DFT results

| Crystal | Space group | Method | Work function φ [eV] |
|---|---|---|---|
| tetragonal Y4Mg3Zn(104) surface | P4/mmm | r²SCAN | 3.60 |